Within DFT-LDA, epsilon-FeSi is found to have a volume of 10.5 Å³/atom.
GaBP2 [R3m] was studied in PBEsol+D3(BJ), where its volume equals 15.6 Å³/atom.